Computed values

Within DFT (PBEsol), Sn2IrRhBa(100) surface (P4/nmm) (6.9 Å film) is found to have a work function φ of 3.64 eV. Within r2SCAN meta-GGA, VBaF6(11-20) surface (R-3) (7.4 Å film) is found to have an electron affinity (EA) of 5.62 eV. Within HSE06 hybrid DFT, PbZnYb(10-10) surface (P63mc) (12.2 Å film) (remark: doubtful) is found to have a density of states N(E) averaged over approximately E_F ± 0.2 eV of 0.370 states/eV per atom. Within r2SCAN meta-GGA, the (110) surface of Y3Cu4Zn2 (C2/m) (7.8 Å film) is found to have a work function φ of 3.53 eV.